First-principles data

ZnCuPdSc (space group No. 216) by GGA-PBEsol => density of states within about 0.2 eV of the Fermi energy 0.523 states/eV per atom, ⟨vF⟩ 6.054 10⁵ m/s, polycrystalline shear modulus in the Voigt-Reuss-Hill approximation 29.95 GPa, VRH-averaged elastic modulus E 83.24 GPa, C11 144.1 GPa, C12 116.7 GPa
CaLa2In (space group P4/mmm) by GGA-PBEsol => density of states within about 0.2 eV of the Fermi energy 1.422 states/eV per atom, ⟨vF⟩ 2.516 10⁵ m/s, direction-averaged Drude plasma frequency 2.964 eV, in-plane Drude plasma frequency 3.307 eV, intraband plasma frequency ωp (E ∥ c) 2.115 eV, direction-averaged ρλ 16.50 10⁻¹⁶ Ω m²
AgZnZrHf (space group No. 99) by optB86b-vdW => density of states within about 0.2 eV of the Fermi energy 0.431 states/eV per atom, ⟨vF⟩ 4.606 10⁵ m/s
SbGeSi6 (space group No. 146) by OFR2 => density of states within about 0.2 eV of the Fermi energy 0.317 states/eV per atom